At the r2SCAN+rVV10 level, Ba2AsS3Br in Pnma shows a principal component of the electric field gradient at the arsenic site of -20.1 ×10²¹ V/m², an As quadrupolar asymmetry parameter ηQ of 0.02, an As quadrupolar coupling constant CQ (absolute value) of 151 MHz, a highest-frequency As NQR line of 75.7 MHz, a principal component of the electric field gradient at the bromine site of -4.87 ×10²¹ V/m² and a Br quadrupolar asymmetry parameter ηQ of 0.29.

According to r2SCAN, ScNiAs in P6_3mc has a principal component of the electric field gradient at the scandium site of 0.57 ×10²¹ V/m², a Sc quadrupolar asymmetry parameter ηQ of 0.00, a Sc quadrupolar coupling constant CQ (absolute value) of 3.04 MHz, a highest-frequency Sc NQR line of 0.652 MHz, a principal component of the electric field gradient at the nickel site of -0.99 ×10²¹ V/m² and a Ni quadrupolar asymmetry parameter ηQ of 0.00.

According to r2SCAN, Ca2TiTaN4 in P2/m has a principal component of the electric field gradient at the titanium site of 0.71 ×10²¹ V/m², a Ti quadrupolar asymmetry parameter ηQ of 0.46, a Ti quadrupolar coupling constant CQ (absolute value) of 4.27 MHz, a highest-frequency Ti NQR line of 0.895 MHz, a principal component of the electric field gradient at the tantalum site of -5.62 ×10²¹ V/m² and a Ta quadrupolar asymmetry parameter ηQ of 0.11.

At the r2SCAN level, NaCa3SbO6 in R-3c shows a principal component of the electric field gradient at the sodium site of -0.94 ×10²¹ V/m², a Na quadrupolar asymmetry parameter ηQ of 0.00, a Na quadrupolar coupling constant CQ (absolute value) of 2.36 MHz, a highest-frequency Na NQR line of 1.18 MHz, a principal component of the electric field gradient at the calcium site of 2.27 ×10²¹ V/m² and a Ca quadrupolar asymmetry parameter ηQ of 0.89.

According to r2SCAN, MnIr6Al5 in Cmmm has a principal component of the electric field gradient at the manganese site of -0.41 ×10²¹ V/m², a Mn quadrupolar asymmetry parameter ηQ of 0.67, a Mn quadrupolar coupling constant CQ (absolute value) of 3.30 MHz and a highest-frequency Mn NQR line of 0.922 MHz.

At the r2SCAN level, Ca2Ni3PtSb4 in P-4m2 shows a principal component of the electric field gradient at the calcium site of 0.27 ×10²¹ V/m², a Ca quadrupolar asymmetry parameter ηQ of 0.83, a Ca quadrupolar coupling constant CQ (absolute value) of 0.271 MHz and a highest-frequency Ca NQR line of 0.054 MHz.

At the r2SCAN+U level, NiFeIrO6 in P-31c shows a principal component of the electric field gradient at the oxygen site of 5.24 ×10²¹ V/m², an O quadrupolar asymmetry parameter ηQ of 0.80, an O quadrupolar coupling constant CQ (absolute value) of 3.24 MHz and a highest-frequency O NQR line of 0.887 MHz.

According to r2SCAN, YNb2Fe9 in R-3m has a principal component of the electric field gradient at the yttrium site of 4.34 ×10²¹ V/m², an Y quadrupolar asymmetry parameter ηQ of 0.00, a principal component of the electric field gradient at the niobium site of 1.17 ×10²¹ V/m², a Nb quadrupolar asymmetry parameter ηQ of 0.00, a Nb quadrupolar coupling constant CQ (absolute value) of 9.07 MHz and a highest-frequency Nb NQR line of 1.51 MHz.

At the r2SCAN+U level, LaMn3Ti4O12 in Im-3 shows a principal component of the electric field gradient at the lanthanum site of 0.00 ×10²¹ V/m², a principal component of the electric field gradient at the manganese site of 12.8 ×10²¹ V/m², a Mn quadrupolar asymmetry parameter ηQ of 0.12, a Mn quadrupolar coupling constant CQ (absolute value) of 102 MHz, a highest-frequency Mn NQR line of 30.6 MHz and a principal component of the electric field gradient at the titanium site of -1.89 ×10²¹ V/m².

According to r2SCAN+rVV10, RbTlIBr in P4/mmm has a principal component of the electric field gradient at the rubidium site of 0.43 ×10²¹ V/m², a Rb quadrupolar asymmetry parameter ηQ of 0.00, a Rb quadrupolar coupling constant CQ (absolute value) of 1.39 MHz, a highest-frequency Rb NQR line of 0.697 MHz, a principal component of the electric field gradient at the thallium site of -9.40 ×10²¹ V/m² and a Tl quadrupolar asymmetry parameter ηQ of 0.00.

At the r2SCAN level, Ba2Pd2Au15 in R-3m shows a principal component of the electric field gradient at the barium site of 4.44 ×10²¹ V/m², a Ba quadrupolar asymmetry parameter ηQ of 0.00, a Ba quadrupolar coupling constant CQ (absolute value) of 25.3 MHz, a highest-frequency Ba NQR line of 12.7 MHz, a principal component of the electric field gradient at the palladium site of 3.41 ×10²¹ V/m² and a Pd quadrupolar asymmetry parameter ηQ of 0.00.

At the r2SCAN level, La3Rh7Zn2 in R-3m shows a principal component of the electric field gradient at the zinc site of -7.71 ×10²¹ V/m², a Zn quadrupolar asymmetry parameter ηQ of 0.00, a Zn quadrupolar coupling constant CQ (absolute value) of 22.7 MHz and a highest-frequency Zn NQR line of 6.82 MHz.

According to r2SCAN, Pt2Cu in Cmcm has a principal component of the electric field gradient at the copper site of 1.14 ×10²¹ V/m², a Cu quadrupolar asymmetry parameter ηQ of 0.07, a Cu quadrupolar coupling constant CQ (absolute value) of 6.08 MHz and a highest-frequency Cu NQR line of 3.04 MHz.

According to r2SCAN+rVV10, Rb6MgBr8 in Fm-3m has a principal component of the electric field gradient at the rubidium site of 3.45 ×10²¹ V/m², a Rb quadrupolar asymmetry parameter ηQ of 0.62, a Rb quadrupolar coupling constant CQ (absolute value) of 11.1 MHz, a highest-frequency Rb NQR line of 5.92 MHz and a principal component of the electric field gradient at the magnesium site of 0.00 ×10²¹ V/m².

At the r2SCAN level, ZnCr5S8 in I-4m2 shows a principal component of the electric field gradient at the zinc site of 1.75 ×10²¹ V/m², a Zn quadrupolar asymmetry parameter ηQ of 0.00, a Zn quadrupolar coupling constant CQ (absolute value) of 5.16 MHz and a highest-frequency Zn NQR line of 1.55 MHz.

At the r2SCAN level, Cr3Pd12Ga in P4/mmm shows a principal component of the electric field gradient at the gallium site of -0.51 ×10²¹ V/m², a Ga quadrupolar asymmetry parameter ηQ of 0.00, a Ga quadrupolar coupling constant CQ (absolute value) of 2.13 MHz and a highest-frequency Ga NQR line of 1.06 MHz.

According to r2SCAN, CsAg3F6 in P1 has a principal component of the electric field gradient at the cesium site of -4.91 ×10²¹ V/m², a Cs quadrupolar asymmetry parameter ηQ of 0.39, a Cs quadrupolar coupling constant CQ (absolute value) of 0.407 MHz and a highest-frequency Cs NQR line of 0.086 MHz.

According to r2SCAN, Ca2Rh2Sn in P4/mbm has a principal component of the electric field gradient at the tin site of 8.57 ×10²¹ V/m² and a Sn quadrupolar asymmetry parameter ηQ of 0.00.

According to r2SCAN, NdRh2B2C in I4/mmm has a principal component of the electric field gradient at the carbon site of -2.77 ×10²¹ V/m² and a C quadrupolar asymmetry parameter ηQ of 0.00.

At the r2SCAN level, TaFe6P4 in P-6m2 shows a principal component of the electric field gradient at the tantalum site of -3.41 ×10²¹ V/m², a Ta quadrupolar asymmetry parameter ηQ of 0.00, a Ta quadrupolar coupling constant CQ (absolute value) of 262 MHz and a highest-frequency Ta NQR line of 56.1 MHz.

At the r2SCAN+rVV10 level, RbAgYBr5 in C2/c shows a principal component of the electric field gradient at the yttrium site of 3.16 ×10²¹ V/m² and an Y quadrupolar asymmetry parameter ηQ of 0.83.

At the r2SCAN+rVV10 level, Y8SnAs3Te4 in R-3m shows a principal component of the electric field gradient at the tin site of 1.41 ×10²¹ V/m², a Sn quadrupolar asymmetry parameter ηQ of 0.00, a principal component of the electric field gradient at the arsenic site of -1.28 ×10²¹ V/m², an As quadrupolar asymmetry parameter ηQ of 0.53, an As quadrupolar coupling constant CQ (absolute value) of 9.62 MHz and a highest-frequency As NQR line of 5.04 MHz.

According to r2SCAN, SrAg2In2 in C2/m has a principal component of the electric field gradient at the indium site of 4.61 ×10²¹ V/m², an In quadrupolar asymmetry parameter ηQ of 0.19, an In quadrupolar coupling constant CQ (absolute value) of 86.1 MHz and a highest-frequency In NQR line of 14.3 MHz.

At the r2SCAN level, Ce2NiIr in P2_1/m shows a principal component of the electric field gradient at the nickel site of -5.20 ×10²¹ V/m², a Ni quadrupolar asymmetry parameter ηQ of 0.81, a Ni quadrupolar coupling constant CQ (absolute value) of 20.4 MHz and a highest-frequency Ni NQR line of 11.2 MHz.